Computed values

| crystal | space group | system | theory | remark | result |
|---|---|---|---|---|---|
| 4H-SiC | P63mc | Be on Si's site next to P on Si's site, 4H polytype, charge 0, spin 1/2, on the hexagonal site of Si and the quasi-cubic site of Si, about C1 symmetry, nucleus: Si with 4 C at 1.86 to 1.90 Å, 1.86 Å from the atom with the most spin, the 3rd highest in isotropic coupling's size of 3 such | DD-PBE0 on HSE06 geometries | the isotropic part lacks core polarization | isotropic part of the ²⁹Si hyperfine tensor 22.5 MHz; silicon-29 dipolar hyperfine coupling constant (A∥ − A_iso)/2 0.37 MHz |
| shorted FeCAP made of (111)-oriented Pca21 ZrO2 and Ru(0001) electrodes | - | 6 cation planes thick, hcp Ru strained to fit the film, abrupt single-domain model, polarization counted from cubic fluorite, polarized from bottom to top, with one O vacancy just under cation plane 6 from the bottom (by its place in the cubic fluorite), on a site that is threefold in the bulk, one per 46 Å², neutral cell | r²SCAN+rVV10 | not checked against measurements | vacancy creation energy referred to O2 at 0 K, with no correction 4.99 eV; Bader electron transfer ΔN (defect → bottom-electrode atoms) 0.09; net electrons gained by the top electrode's host atoms from the defect (QTAIM) 0.52 |
| wurtzite OZn | P6_3mc, No. 186 | C_i, charge +1, 1 unpaired electron, no free-carrier scattering, 1e20 defects/cm³ | HSE06 (partly with r²SCAN force constants) + T-matrix and Boltzmann transport | the same calculation in r2SCAN missed its lab check on dopants that give free carriers; the defect's scattering is probably a little low; leaves out scattering by the defect's spin or reorientation; from a small supercell, whose images affect the defect strongly; rough, as an atom is too loosely held to be harmonic | mean phonon-defect scattering rate τ⁻¹ at 1.5 THz from the force-constant perturbation V_K alone 3.9 ns⁻¹; mean phonon-defect scattering rate τ⁻¹ at 2 THz from the force-constant perturbation V_K alone 29 ns⁻¹; mean phonon-defect scattering rate τ⁻¹ at 3 THz from the force-constant perturbation V_K alone 75 ns⁻¹; mean phonon-defect scattering rate τ⁻¹ at 4 THz from the force-constant perturbation V_K alone 70 ns⁻¹ |
| zinc-blende AlAs | F-43m | Be on Al's site next to Te on As's site, charge 0, atom: Be with 3 As at 2.27 Å and 1 Te at 2.54 Å, part of the defect | r²SCAN ΔSCF | such values missed their lab check, which had only other elements; one k-point can split like atoms by about 0.3 eV; functionals differ on Be's initial-state shifts; less sure, as charge may have moved towards the hole | final-state component of the Be 1s CLS (vs. Be_Al with q = -1) 0.07 eV |
| WCl5/GaN(10-10) adsorption system with a bare substrate | - | coverage 1.01 per nm², intact | r²SCAN+rVV10 | not checked against measurements; at best metastable, as a reacted form is lower in r2SCAN+rVV10 | E_slab+ads − E_slab − E_ads,free -4.40 eV |
| Ta-site Pd in amorphous Ta75Si25 | - | mean over sites | PBEsol on r²SCAN geometries | not checked against measurements; a learned potential made the glass; sites were chosen for an easy hop of the host's atom | binding energy to a neighboring Ta vacancy (positive = attractive) 0.14 eV; migration energy for exchange with a neighbouring Ta vacancy 0.67 eV; vacancy-mechanism activation energy referenced to Ta self-diffusion, ΔE_m − E_b with E_b positive for attraction 0.13 eV |
| α-cristobalite SiO2(101) with 4.9 single silanols per nm² | - | reaction O-GaEt2* + O3 → O-GaEt(CH2CH2-OOOH)* (oxidant's insertion; following O-H* + GaEt3 → O-GaEt2* + C2H6; the grafted Ga is bonded to one O and one OH of the surface), 1.63 nm² cell | HSE06-D3(BJ)//r²SCAN+rVV10 | not checked against measurements; a higher saddle may lie on the way; a lower path may exist; an electron probably moves on adsorption; one determinant describes ozone poorly; the surface has already gained unpaired spins | surface reaction barrier from the adsorbed reactant, E_act 0.96 eV |
| elementary step CH3OH* → CH3* + OH* over Al/Cu-terminated CuAl2(101) (θ phase) | - | - | rev-vdW-DF2 | - | TS C···O distance (bond cleavage) 2.00 Å; ν‡ (magnitude of the imaginary frequency, fixed slab) 490 1/cm; q_Bader(ads) at the TS -0.54 e; ΔZPE‡ (forward) -0.11 eV |